DFT results

Ge$_{5}$Si$_{4}$C (Imm2), Al-on-Si substitution (site 1 of 4), substitution level 1/20; r2SCAN+SOC; density of states within about 0.4 eV of the Fermi level: 0.091 states/eV per atom